DFT results

| compound | space group | system | theory | remark | result |
|---|---|---|---|---|---|
| MoSi2-type Zr2Pd | - | r2SCAN lattice parameters and atomic positions | HSE06 + Boltzmann transport with a constant mean free path | the same calculation in r2SCAN missed its lab check | apparent carrier concentration from the magnitude of the mean Hall coefficient at 295 K 3.98 ×10²² cm⁻³; ratio of Hall mobility to mean free path (in nm) at 295 K 1.24 cm²/(V s) |
| gaseous Si(NEtMe)(OMe)3 | - | - | PBE0-D3(BJ) | - | r(Si-N) between the central atom and the ligand 1.699 angstrom; r(Si-O) between the central atom and the ligand 1.637 angstrom; partial charge on the central Si from IAO population analysis 1.74 e; Q_Bader of the central Si 3.24 e |
| initially bare monoclinic HfO2 (-111) surface after exchanging 0.8 O nm⁻² for 2 F apiece | - | A = 1.31 nm² per surface cell | r²SCAN+rVV10 | - | HOMO level of the slab relative to vacuum -6.90 eV; lowest empty electronic level of the slab, measured from vacuum -2.41 eV |
| interstitial H in amorphous InGaZnO4 (cooled at 3 K/ps) | - | 168-atom sample no. 4 | DD-PBE0 | a learned potential made the glass; not checked against measurements | E_c − E(+1/-1) between the ground-state sites of the two charge states (q = -1: hydride only) -0.53 eV; E_CBM − ε(+1/-1), each charge state in its own ground-state site -0.36 eV |
| intralayer interstitial Fe in free-standing monolayer SnS2 (1T phase) | - | - | dielectric-dependent range-separated hybrid r²SCAN | the same atoms are lower as another defect; such values missed their lab check | (+1/0) defect level above the top of the valence band 2.28 eV; (+1/0) defect level below the bottom of the conduction band 1.30 eV; (+1/0) charge transition level relative to the vacuum level -5.74 eV |
| an adlayer of CO on Si-terminated tetragonal WSi2(112) | - | 1.24 nm² cell | r²SCAN+rVV10//rev-vdW-DF2 | not checked against measurements; the surface itself rearranges; at best metastable in rev-vdW-DF2; lies above a mixture of thinner and denser layers in rev-vdW-DF2 | mean energy of adsorption per adsorbed species at 9.6 nm⁻² (more negative = stronger binding, zero = unbound) -0.68 eV |
| a shorted capacitor of polar (Pca21) Hf0.5Zr0.5O2 (001) between Mo(110) electrodes | - | 8 cation planes thick, ordered alloy, bcc Mo strained to fit the film, abrupt single-domain model, polarization counted from cubic fluorite, with La in place of all the outermost cations and 1/2 O removed for each outermost cation at its top interface | PBEsol on r²SCAN+rVV10 geometries | not checked against measurements | interface-averaged electron Schottky barrier in the up-polarized state minus that in the down-polarized state -0.28 eV; energy of the up-polarized state relative to the down-polarized state -0.44 J/m^2 |
| β-Si3N4(0001) with 6.0 OH and 6.0 NH per nm², carrying the product of O-H* + MoOF4 → O-MoOF3* + HF | - | reaction MoOF3* + H2 → MoHOF2* + HF, slab cell with a surface area of 1.50 nm² | HSE06-D3(BJ)//r²SCAN+rVV10 with a ωB97M-V cluster correction | not checked against measurements; the precursor's own reaction is doubtful; the slab has a lower form | transition-state energy referenced to the reactants at infinite separation 1.59 eV; energy of the adsorbed products relative to the separated reactants 0.56 eV; reaction energy between isolated reactants and isolated products 1.22 eV; gaseous product desorption energy 0.66 eV |
| bare Cu(111) | - | reaction [C2H5O]* + Hf(NMe2)4 → NMe2* + [C2H5O]Hf(NMe2)3 (Hf(NMe2)4 = tetrakis(dimethylamido)hafnium) at a full inhibitor layer of ethanol (bound by EtOH → C2H5O* + ½ H2; 4.7 per nm²), less one molecule per cell,, 1.48 nm² cell, gas at 10 Pa | transition-state theory on optB88-vdW//r²SCAN+rVV10 | not checked against measurements; from a constrained structure, not a true saddle; the top may be a constrained point on the way into the layer; with estimated vibrations | lg(r_net / s⁻¹) per site, competing pathways excluded, T = 150 °C -1.3; lg(r_net / s⁻¹) per site, competing pathways excluded, T = 250 °C -2.1; lg(r_net / s⁻¹) per site, competing pathways excluded, T = 350 °C -2.6 |
| wurtzite GaN | P63mc | chlorine incorporated on the nitrogen sublattice (Cl_{N}), charge +2, atom: Ga with 3 N at 1.88 to 1.89 Å and 1 Cl at 2.37 Å, 2.4 Å from the defect | r2SCAN | - | ground-state partial charge on gallium from Bader analysis 1.58 e; change in Ga Bader charge relative to the perfect crystal -0.03 e |
| rutile cell of 8 TiO2 formula units with 2 Ti replaced with Ga and 1 O atom removed | - | lowest-energy configuration found, (101) film coherently strained to IrO2, space group P1, ideal rutile axes | PBEsol on r²SCAN+rVV10 geometries | this method missed its lab check; for one orientation of the dopants | clamped-ion permittivity ε_∞,a 6.27; b-axis optical permittivity 6.03; high-frequency dielectric constant along c 7.01 |
| beta-Ga2O3 | C2/m | interstitial C, net spin 1 μB at charge -1 and 0 μB at charge -2 | DD-r²SCAN | - | (-1/-2) defect level above the top of the valence band 4.54 eV; (-1/-2) defect level below the bottom of the conduction band 1.00 eV |